First-principles data

* ZrTi2NiSi4 [No. 6], neutral V_Ni center, 32-atom cell: DFT-r2SCAN mean radial displacement of the defect's first coordination shell (positive outward) -0.237 Å, maximum change in position of a host atom 1.462 Å
* Ga3As2Sb [R3], neutral Ga vacancy (site 4 of 4), 24-atom cell: DFT-r2SCAN (remark: doubtful: the moment doesn't fit the electron count, so bands are partly filled on this k-mesh) calculated energy of the lowest unoccupied state relative to the highest occupied state 0.000 eV
* BiCrS3 [P-1], Pb substituting for Bi, 1 in 6: DFT-r2SCAN (remark: doubtful: the moment doesn't fit the electron count, so bands are partly filled on this k-mesh) calculated largest spacing between adjacent energy levels near the Fermi level 0.472 eV, calculated energy of the lowest unoccupied state relative to the highest occupied state 0.000 eV
* Sn4Cd5PbSe2Te8 [Amm2]: DFT-PBEsol density of states N(E) averaged over approximately EF ± 0.4 eV 0.205 states/eV per atom
* D022 tantalum trialuminide [No. 139], Sn_Ta center, 1 in 9: DFT-PBEsol density of states N(E) averaged over approximately EF ± 0.4 eV 0.300 states/eV per atom
* MnP-type platinum silicide (110) surface, 4.5 Å film: GAM calculated bandgap 0.00 eV; vs observed: bulk PtSi (B31, Pnma): band gap = 0 eV (a metal, no gap)
* Si8CGe7 [No. 25], Sb_Si center (site 4 of 6), 1 in 16: DFT-HSE06 calculated energy of the lowest unoccupied state relative to the highest occupied state 0.000 eV
* Sc3Au2CuZn3 [No. 157], neutral H_i center, 27-atom cell, from the pure elements: DFT-r2SCAN energy of formation -0.08 eV